{"formula": "zinc-blende ZnSe", "sg": "F-43m", "case": "vacancy on Se's site, charge +2, no free-carrier scattering", "xc": "HSE06 (partly with r2SCAN force constants) + T-matrix and Boltzmann transport", "remark": "the same calculation in r2SCAN missed its lab check on dopants that give free carriers; the defect's scattering is probably a little low; a lower structure may have been missed; this charge state may not be the stable one", "lattice thermal conductivity at 300 K (1e17 defects/cm³) [W/(m K)]": 17.5, "lattice thermal conductivity at 300 K (1e18 defects/cm³) [W/(m K)]": 17.3, "lattice thermal conductivity at 300 K (1e19 defects/cm³) [W/(m K)]": 15.4, "lattice thermal conductivity at 300 K (1e20 defects/cm³) [W/(m K)]": 9.01, "lattice thermal conductivity at 300 K (1e21 defects/cm³) [W/(m K)]": 3.47}